First-principles data

1. Hf [P63/mmc, #194], Ni substituting for Hf at the I2 intrinsic stacking fault on (0001): r2SCAN (remark: not checked against measurements; the reference site may not be converged; a lower structure may be missing) E_seg at the site nearest the fault plane, negative for binding -0.106 eV, minimum segregation energy among sites near the fault, negative if attractive -0.192 eV
2. clean p(2×2)-reconstructed Si0.5Ge0.5(100) surface with asymmetric dimers, Cl atom (in Cl5Si2; bonded to Si; Cl-Si 2.07 Å; one of 4 alike) of reacted Si2Cl6 (split into Cl5Si2 (on Ge) and Cl (on Si)), coverage = 0.82/nm2: r2SCAN ΔSCF on r2SCAN+rVV10 geometries (remark: its lab check passed, but had no case like this; one random arrangement of the alloy; other products may be lower) Cl 2p3/2 core-level binding energy (CLBE, from the surface's pre-adsorption vacuum level, aligned to one measured peak) 204.74 eV
3. Hf(NH2)Cl4* → Hf(HCl)(NH)Cl3* on Hf/N-terminated HfN(100): optB88-vdW//rev-vdW-DF2 (remark: the same calculation in rev-vdW-DF2 missed its lab check; no saddle was found on the path) forward barrier on the proposed reaction coordinate, measured from the adsorbed reactant 1.85 eV
4. WC [P-6m2, #187], Fe in solid solution, chemical-potential range limited by precipitation of the pure elements or by vacancies forming spontaneously, without other compounds as competing phases: PBEsol on r2SCAN geometries (remark: the same calculation in r2SCAN missed its lab check; this route is in doubt) activation energy for C-vacancy-mediated diffusion at equilibrium under W-rich conditions, referenced to the most stable site 7.75 eV, equilibrium activation energy Q for diffusion via C vacancies in the C-rich limit, measured from its lowest-energy site 9.22 eV